Simulation summary

## a-In–Ga–Zn–O with cation ratio In:Ga:Zn = 3:1:2, O atom (bonded to 1 In, 1 Ga and 2 Zn; 2.67 Å from the defect) at an O vacancy (charge +2; the missing O was bonded to 2 In, 1 Ga and 1 Zn; nearest metals In at 1.9 Å, Ga at 2.0 Å, In at 2.6 Å, In at 2.9 Å and Zn at 3.2 Å)
LAK on r²SCAN geometries results
remark: such values missed their lab check; a learned potential made the glass; includes a lasting rearrangement of the glass
¹⁷O quadrupolar coupling constant C_Q: -2.55 MHz

## polar orthorhombic HfO2 (space group 29) with cation-site Gd at 6.25% and compensating O vacancies on 1.56% of the O sublattice, (111) film at -1% biaxial strain, one quasi-random Hf30Gd2O63 cell, uniform polarization reversal through the tetragonal structure
r²SCAN+rVV10 results
remark: 4f levels left out
transition-state cell volume normalized per cation site: 33.33 Å3
theoretical Eg (at the transition state): 4.19 eV

## gaseous Mo(CO)(PH3), name: carbonyl(phosphine)molybdenum
binary-encounter-Bethe (BEB) theory on G0W0 levels//ωB97X-D3(BJ) results
remark: not checked against measurements; a ground state's spin is unsure
total electron impact ionisation cross-section at 8 eV: 0.909 Å²
total electron impact ionisation cross-section at 10 eV: 2.45 Å²
total electron impact ionisation cross-section at 12 eV: 3.82 Å²
total electron impact ionisation cross-section at 15 eV: 6.09 Å²
total electron impact ionisation cross-section at 20 eV: 9.69 Å²
total electron impact ionisation cross-section at 30 eV: 14.0 Å²

## Al replacing Ga, plus added H, near the interface of an amorphous Al2O3 layer on amorphous InGaZnO4, 2.6 Å into the amorphous InGaZnO4 from interface 2
HSE06 results
remark: one site in one model; includes a wider rearrangement of the stack; not checked against measurements
Eb(H) referenced to H interstitial 4.7 Å inside a-InGaZnO4, bound > 0, EF = EV of a-InGaZnO4: -0.02 eV
energy to release H to an interstitial site 4.7 Å into amorphous InGaZnO4, Fermi level at mid-gap of amorphous InGaZnO4: -0.02 eV
binding energy relative to interstitial H 4.7 Å into amorphous InGaZnO4, bound positive, Fermi level at the amorphous InGaZnO4 conduction band edge: -0.02 eV

## the reaction ScCp2Cl* → ScCpCl* + (Cp)* on Sc/Si-terminated ScSi(010) (axes c < a < b)
r²SCAN+rVV10//rev-vdW-DF2 results
remark: the same calculation in rev-vdW-DF2 missed its lab check; DFT didn't follow the whole path
reaction barrier measured from the adsorbed reactant: 0.37 eV
transition-state level on the energy profile, with the gas-phase reactant as zero: -2.18 eV

## amorphous In2O3, O atom (bonded to 5 In; 2.77 Å from the defect) at interstitial H (charge -1; as H on metal; nearest metals In at 1.8 Å, In at 2.0 Å, In at 2.9 Å, In at 3.1 Å and In at 3.1 Å)
r²SCAN results
remark: not checked against measurements; a learned potential made the glass; usually not the lowest form at this charge; includes a lasting rearrangement of the glass; without the cell's charged background, about 0.2 eV higher per unit of positive charge; with the core hole its sign may differ
initial-state O 1s core-level binding energy shift relative to the O average in the defect-free film: 0.07 eV
O 1s binding energy shift in the initial-state approximation, relative to the same atom without the defect: 0.15 eV

## Al2O3/GaN(0001), N atom (bonded to 3 Ga at 1.84 to 1.85 Å; 2.2 Å from the defect's centre; 3.5 Å into the GaN from the interface at the N face (000-1) of GaN) at a Ga vacancy (charge -3; 4.2 Å into the GaN from the interface at the N face (000-1) of GaN) in a stack
PBEsol ΔSCF on HSE06 geometries results
remark: atoms' shifts narrowly missed their lab check; one small model of the interface; the glass has partly ordered
defect-induced shift in the N 1s binding energy of the same atom: -2.38 eV
initial-state part of the defect-induced N 1s BE shift (same atom, with vs. without the defect): -2.43 eV
screening part of the defect-induced N 1s core-level shift (same atom, with vs. without the defect): 0.05 eV

## the reaction Cu(hfac)(cod)* → Cu(cyclo[CCH2CH2CHCHCH2CH2CH])(hfac)* + H* on Al-terminated θ-CuAl2(001) precovered with 3.8 CH3 per nm², 1.83 nm² cell, cod: 1,5-cyclooctadiene, hfac: hexafluoroacetylacetonate
rev-vdW-DF2 results
remark: this method missed its lab check on clean surfaces' barriers; the surface itself rearranges; a bond is so stretched that an adsorbate may be little more than its pieces; an adsorbed state may be short-lived; it may split as it lands; the search may have missed a lower arrangement of the layer; the barrier may be too low, as DFT didn't follow the whole path
reaction barrier measured from the adsorbed reactant: 1.33 eV

## free-standing 6-cation-layer (0001) slab of hexagonal P-3m1 La2O3, indexed on a 3.9 × 3.9 × 6.1 Å cell, 2×2 cell, bare, doped with 1 Sc for La per 53 Å² cell, dopants in the middle layers
PBEsol on r²SCAN+rVV10 geometries results
remark: not checked against measurements
solution energy (taking up bixbyite Sc2O3 and giving off hexagonal La2O3): 0.971 eV per Sc
absolute difference in vacuum-level step between the doped and undoped films: 0.43 eV

## bare Si(100), with buckled dimers (p(2×2)), band of the rock of CH3 bonded to C (mixed with the C-C stretch of CH3 bonded to C; rock of CH3 bonded to N; the lower in wavenumber of 2 such; 3 modes per cell) at the reacting site after the step Hf(NEtMe)4 → Hf(NEtMe)3* + NEtMe*, 1.2 nm² cell
r²SCAN+rVV10 results
remark: the product may have lower forms
band composition (share of the assigned motion): 39 %

## bond scission in adsorbed CH3C(CH2)NCHCH yielding CH2C(CH2)NCHCH* + H* on the Ni/Si termination of NiSi(010) (Miller indices for b < a < c)
rev-vdW-DF2 results
remark: this method missed its lab check
reaction barrier measured from the adsorbed reactant: 0.75 eV

## an NbOI2-type monolayer of NbOClI (Cl above, I below), relaxed from a polar start
GGA-PBEsol results
remark: not checked against measurements
vacuum-aligned VBM (upper-side vacuum): -6.038 eV
conduction band edge Ec relative to the vacuum level on the upper side: -5.330 eV

## Cu(111) (clean), band of the symmetric Mo-Cl stretch of Cl bonded to Cu and Mo (one mode per cell) at the reacting site after the step MoOCl4 → MoOCl3* + Cl*, 0.9 nm² cell
r²SCAN+rVV10 results
remark: the product may have lower forms
bond length averaged over the stretching bonds: 2.424 Å
Cartesian IFC between the bonded atoms in the bond direction: 5.9 eV/Å²
band composition (share of the assigned motion): 79 %

## La2Si2O7 with an amorphous structure, reaction La-O + H2 → La-H + H-O of one molecule with one La-O bond, at one 2.64 Å bond picked as typical, with the attacked La bonded to 8 O, and the leaving O to 1 Si and 3 La at angles of 94°, 98° and 113° to the bond, in the product
r²SCAN+rVV10 results
remark: a learned potential made the glass; other bonds change too; the attacked bond doesn't fully break
interatomic distance from the attacked La center to the leaving-group O: 2.78 Å
interatomic distance from the attacked La center to the attacking H of the reacting molecule: 2.37 Å
interatomic distance between the reacting molecule's attacking H and the migrating H: 3.73 Å
distance between the leaving O and the transferred H: 1.03 Å

## monoclinic HfO2 (space group P21/c, #14), Sc–Nb defect pair (Sc_Hf–Nb_Hf), charge 0, atom: O with 1 Nb at 1.88 Å, 1 Sc at 2.16 Å and 1 Hf at 2.19 Å, 1.9 Å from the defect
PBEsol ΔSCF on r²SCAN geometries results
remark: such values missed their lab check
O 1s binding energy shift with respect to the corresponding site in the pristine bulk: 0.31 eV
O 1s core-level binding energy shift relative to the average over O sites in the perfect crystal: 0.07 eV

## a-GaZnO (Ga:Zn = 2:1), Zn atom (bonded to 4 O; to 5 O without the defect; 2.34 Å from the defect) at an O vacancy (charge 0; the missing O was bonded to 2 Ga and 1 Zn; nearest metals Ga at 1.4 Å, Ga at 1.7 Å, Zn at 2.3 Å, Ga at 3.1 Å and Ga at 3.1 Å)
r²SCAN results
remark: such values missed their lab check; a learned potential made the glass
⁶⁷Zn quadrupole coupling constant (C_Q): 20.2 MHz
asymmetry parameter η of the electric field gradient tensor: 0.62